CoBa2I6 in C2/m | r2SCAN+rVV10 | magnetic moment per atom: 0.33 μB per atom
MnF2Cl2 in P2/c, pressure: 4.5 GPa | r2SCAN+rVV10 | magnetic moment per atom: 0.60 μB per atom
LaTi2GaC in P4/mmm | r²SCAN | magnetic moment per atom: 0.29 μB per atom
Pr2Zn2Al4SiGe in Amm2 | PBEsol+SOC | magnetic moment per atom: 0.46 μB per atom
PrNiSi in P4/nmm | PBEsol+SOC | magnetic moment per atom: 0.77 μB per atom
MnCuFe2Pt2Ni6 in I4mm | BEEF-vdW | magnetic moment per atom: 1.07 μB per atom
TiCoGe in P63/mmc, on the lattice of MnCoGe | HSE | magnetic moment per atom: 0.50 μB per atom
NaAgFeBr4 in P2/m | LDA | magnetic moment per atom: 0.57 μB per atom
PtNi2Ga in I-4m2 | r²SCAN | magnetic moment per atom: 0.25 μB per atom
VRh2Sn in I4/mmm | r²SCAN | magnetic moment per atom: 0.47 μB per atom
Pt3Ni2Cd in P4/mmm | r²SCAN | magnetic moment per atom: 0.44 μB per atom
In2MnCdF6 in Fm-3m, cell parameters taken from In2MnZnF6 | rev-vdW-DF2 | magnetic moment per atom: 0.50 μB per atom